When the gas-phase protolysis MgCp2 + HI → MgCpI + CpH is calculated with ωB97X-D3(BJ), the distance between the Mg and C atoms of the reacting bond in the first reactant is 2.32 Å, the Mayer bond index for the Mg-C bond that reacts in the first reactant is 1.33, the Hirshfeld charge q_Mg in reactant 1 is 0.49 e, the r(H-I) for the reacting bond of reactant 2 is 1.61 Å and the Mayer bond order of the reacting H-I bond in the second reactant is 0.99.